First-principles data

Calculations on migration of the Mg_B–V_B pair in c-BN (path: the lowest for long-range travel, charge -4) with GGA-PBEsol (remark: the pair may not be bound; not checked against measurements) yield a minimum eigenvalue of ΔPij = Pij(saddle) − ⟨Pij(ground state)⟩, averaged over orientations, P being the elastic dipole tensor (positive for expansion) of -10.2 eV, a second-largest eigenvalue of the migration dipole tensor P_sad − ⟨Pgs⟩, ground state averaged over its orientations, positive sign for dilation of -3.0 eV and a highest principal value of the activation elastic dipole tensor (saddle point minus orientation-averaged ground state, positive for expansion) of 16.7 eV.
With GGA-PBEsol, we obtain for Au migration by the interstitial mechanism in anatase TiO2 (I41/amd) (path: the lowest for long-range travel, charge +1) (remark: not checked against measurements) a minimum eigenvalue of ΔPij = Pij(saddle) − ⟨Pij(ground state)⟩, averaged over orientations, P being the elastic dipole tensor (positive for expansion) of -4.7 eV, a second-largest eigenvalue of the migration dipole tensor P_sad − ⟨Pgs⟩, ground state averaged over its orientations, positive sign for dilation of 2.3 eV and a highest principal value of the activation elastic dipole tensor (saddle point minus orientation-averaged ground state, positive for expansion) of 16.4 eV.
With GGA-PBEsol, we obtain for Co diffusing interstitially in rutile O2Sn (P4_2/mnm) (path: the lowest for long-range travel along one line, charge +3) (remark: a change of spin could lower the barrier; the supercell may bias an open shell's anisotropy; not checked against measurements) a minimum eigenvalue of ΔPij = Pij(saddle) − ⟨Pij(ground state)⟩, averaged over orientations, P being the elastic dipole tensor (positive for expansion) of 4.6 eV, a second-largest eigenvalue of the migration dipole tensor P_sad − ⟨Pgs⟩, ground state averaged over its orientations, positive sign for dilation of 4.8 eV and a highest principal value of the activation elastic dipole tensor (saddle point minus orientation-averaged ground state, positive for expansion) of 4.8 eV.
Calculations on Se migration by the vacancy mechanism in C (Fd-3m) (path: the lowest for long-range travel, on C's site, paired with a vacancy of C, charge 0) with r2SCAN meta-GGA (remark: depends on the cell's size; a rival form or path lies close; this method missed its lab check) yield a minimum eigenvalue of ΔPij = Pij(saddle) − ⟨Pij(ground state)⟩, averaged over orientations, P being the elastic dipole tensor (positive for expansion) of -26.1 eV, a second-largest eigenvalue of the migration dipole tensor P_sad − ⟨Pgs⟩, ground state averaged over its orientations, positive sign for dilation of 25.0 eV and a highest principal value of the activation elastic dipole tensor (saddle point minus orientation-averaged ground state, positive for expansion) of 40.3 eV.
With GGA-PBEsol, we obtain for migration of the Be_La–V_La pair in hexagonal La2O3 (P-3m1) (path: the lowest for long-range travel within one plane, charge -4) (remark: the pair may not be bound; a rival form or path lies close; not checked against measurements) a minimum eigenvalue of ΔPij = Pij(saddle) − ⟨Pij(ground state)⟩, averaged over orientations, P being the elastic dipole tensor (positive for expansion) of 4.1 eV, a second-largest eigenvalue of the migration dipole tensor P_sad − ⟨Pgs⟩, ground state averaged over its orientations, positive sign for dilation of 6.8 eV and a highest principal value of the activation elastic dipole tensor (saddle point minus orientation-averaged ground state, positive for expansion) of 22.0 eV.
Calculations on Cr diffusing interstitially in α-BeO (path: the lowest for long-range travel, charge 0) with r2SCAN meta-GGA (remark: the supercell may bias an open shell's anisotropy; not checked against measurements) yield a minimum eigenvalue of ΔPij = Pij(saddle) − ⟨Pij(ground state)⟩, averaged over orientations, P being the elastic dipole tensor (positive for expansion) of -12.7 eV, a second-largest eigenvalue of the migration dipole tensor P_sad − ⟨Pgs⟩, ground state averaged over its orientations, positive sign for dilation of -0.6 eV and a highest principal value of the activation elastic dipole tensor (saddle point minus orientation-averaged ground state, positive for expansion) of 21.0 eV.
With GGA-PBEsol, we obtain for Nb migration by the vacancy mechanism in rock-salt ZrN (Fm-3m) (path: the lowest for long-range travel, on Zr's site, paired with a vacancy of Zr) (remark: a rival form or path lies close; not checked against measurements) a minimum eigenvalue of ΔPij = Pij(saddle) − ⟨Pij(ground state)⟩, averaged over orientations, P being the elastic dipole tensor (positive for expansion) of 2.2 eV, a second-largest eigenvalue of the migration dipole tensor P_sad − ⟨Pgs⟩, ground state averaged over its orientations, positive sign for dilation of 9.3 eV and a highest principal value of the activation elastic dipole tensor (saddle point minus orientation-averaged ground state, positive for expansion) of 27.5 eV.
With GGA-PBEsol, we obtain for Ar diffusing interstitially in cubic CaF2 (path: the lowest for long-range travel, charge 0) (remark: not checked against measurements) a minimum eigenvalue of ΔPij = Pij(saddle) − ⟨Pij(ground state)⟩, averaged over orientations, P being the elastic dipole tensor (positive for expansion) of -3.1 eV, a second-largest eigenvalue of the migration dipole tensor P_sad − ⟨Pgs⟩, ground state averaged over its orientations, positive sign for dilation of 1.8 eV and a highest principal value of the activation elastic dipole tensor (saddle point minus orientation-averaged ground state, positive for expansion) of 6.8 eV.
Calculations on migration of the Hf_Ga–V_Ga pair in zinc-blende GaP (F-43m) (path: the lowest for long-range travel, charge -2) with HSE06 hybrid DFT (remark: a rival form or path lies close; not checked against measurements) yield a minimum eigenvalue of ΔPij = Pij(saddle) − ⟨Pij(ground state)⟩, averaged over orientations, P being the elastic dipole tensor (positive for expansion) of -2.0 eV, a second-largest eigenvalue of the migration dipole tensor P_sad − ⟨Pgs⟩, ground state averaged over its orientations, positive sign for dilation of 4.0 eV and a highest principal value of the activation elastic dipole tensor (saddle point minus orientation-averaged ground state, positive for expansion) of 7.8 eV.
Calculations on Fe diffusing interstitially in quartz-type GeO2 (path: the lowest for long-range travel along one line, charge +2) with GGA-PBEsol (remark: a rival form or path lies close; the supercell may bias an open shell's anisotropy; not checked against measurements) yield a minimum eigenvalue of ΔPij = Pij(saddle) − ⟨Pij(ground state)⟩, averaged over orientations, P being the elastic dipole tensor (positive for expansion) of -1.2 eV, a second-largest eigenvalue of the migration dipole tensor P_sad − ⟨Pgs⟩, ground state averaged over its orientations, positive sign for dilation of -0.5 eV and a highest principal value of the activation elastic dipole tensor (saddle point minus orientation-averaged ground state, positive for expansion) of 4.7 eV.
Calculations on In migration by the vacancy mechanism in Ni (Fm-3m) (path: the lowest for long-range travel, on Ni's site, paired with a vacancy of Ni) with GGA-PBEsol (remark: the same calculation in RPBE missed its lab check) yield a minimum eigenvalue of ΔPij = Pij(saddle) − ⟨Pij(ground state)⟩, averaged over orientations, P being the elastic dipole tensor (positive for expansion) of -2.2 eV, a second-largest eigenvalue of the migration dipole tensor P_sad − ⟨Pgs⟩, ground state averaged over its orientations, positive sign for dilation of 0.9 eV and a highest principal value of the activation elastic dipole tensor (saddle point minus orientation-averaged ground state, positive for expansion) of 8.8 eV.
With GGA-PBEsol, we obtain for migration of the Mg_Au–V_Au pair in face-centered cubic Au (path: the lowest for long-range travel) (remark: a rival form or path lies close; this method missed its lab check) a minimum eigenvalue of ΔPij = Pij(saddle) − ⟨Pij(ground state)⟩, averaged over orientations, P being the elastic dipole tensor (positive for expansion) of 1.2 eV, a second-largest eigenvalue of the migration dipole tensor P_sad − ⟨Pgs⟩, ground state averaged over its orientations, positive sign for dilation of 2.1 eV and a highest principal value of the activation elastic dipole tensor (saddle point minus orientation-averaged ground state, positive for expansion) of 7.4 eV.
With r2SCAN meta-GGA, we obtain for migration of the Si_B–V_B pair in c-AsB (path: the lowest for long-range travel, charge -2) (remark: not checked against measurements) a minimum eigenvalue of ΔPij = Pij(saddle) − ⟨Pij(ground state)⟩, averaged over orientations, P being the elastic dipole tensor (positive for expansion) of -4.6 eV, a second-largest eigenvalue of the migration dipole tensor P_sad − ⟨Pgs⟩, ground state averaged over its orientations, positive sign for dilation of 1.2 eV and a highest principal value of the activation elastic dipole tensor (saddle point minus orientation-averaged ground state, positive for expansion) of 10.2 eV.
With HSE06 hybrid DFT, we obtain for Ag diffusing interstitially in sinoite (N2OSi2) (path: the lowest for long-range travel along one line, charge 0) (remark: the supercell may bias an open shell's anisotropy; not checked against measurements) a minimum eigenvalue of ΔPij = Pij(saddle) − ⟨Pij(ground state)⟩, averaged over orientations, P being the elastic dipole tensor (positive for expansion) of -2.5 eV, a second-largest eigenvalue of the migration dipole tensor P_sad − ⟨Pgs⟩, ground state averaged over its orientations, positive sign for dilation of 1.2 eV and a highest principal value of the activation elastic dipole tensor (saddle point minus orientation-averaged ground state, positive for expansion) of 4.2 eV.
Calculations on Ge diffusing interstitially in rhombohedral perovskite AlLaO3 (path: the lowest for long-range travel, charge 0) with HSE06 hybrid DFT (remark: rough, as the host's stress is far from linear; depends on the cell's size; a rival form or path lies close; not checked against measurements) yield a minimum eigenvalue of ΔPij = Pij(saddle) − ⟨Pij(ground state)⟩, averaged over orientations, P being the elastic dipole tensor (positive for expansion) of 5.5 eV, a second-largest eigenvalue of the migration dipole tensor P_sad − ⟨Pgs⟩, ground state averaged over its orientations, positive sign for dilation of 12.8 eV and a highest principal value of the activation elastic dipole tensor (saddle point minus orientation-averaged ground state, positive for expansion) of 34.2 eV.